Simulation summary

r2SCAN meta-GGA run on hexagonal cadmium cyanamide in P6_3/mmc, No. 194 (remark: doubtful) finished: hole mass (harmonic mean over directions) = 0.745 m_e
WC run on monoclinic Ca2BiNbO6 in C2/m, No. 12 finished: hole mass (harmonic mean over directions) = 0.568 m_e
r2SCAN-L run on C4H11NO2 in P21/c, at 4.5 GPa finished: hole mass (harmonic mean over directions) = 1.614 m_e
r2SCAN meta-GGA run on rhombohedral Rb4AgH5 in R-3m, No. 166 finished: hole mass (harmonic mean over directions) = 1.194 m_e
HSE06 hybrid DFT run on monoclinic ThZrTiO6 in Cm, No. 8, +0.8% uniaxial strain along [100] (remark: doubtful) finished: hole mass (harmonic mean over directions) = 1.480 m_e
GLLB-SC run on monoclinic Sr5N2Se2 in C2/m, No. 12 finished: hole mass (harmonic mean over directions) = 2.149 m_e
r2SCAN meta-GGA run on RbCaSbBr6 in P-31c finished: hole mass (harmonic mean over directions) = 8.278 m_e, energy relative to the P312 order = -0.256 meV/atom
GAM run on ScCuHf2N4 in Cmcm finished: hole mass (harmonic mean over directions) = 0.953 m_e